First-principles data

## Mn<sub>4</sub>VFeGe<sub>2</sub>N<sub>2</sub> (No. 97)
PBEsol+DMFT results
long-time d-shell moment in the paramagnet (maximum over sites): 1.459 μ_B
largest instantaneous d-shell magnetic moment: 2.392 μ_B
effective mass enhancement: 3.127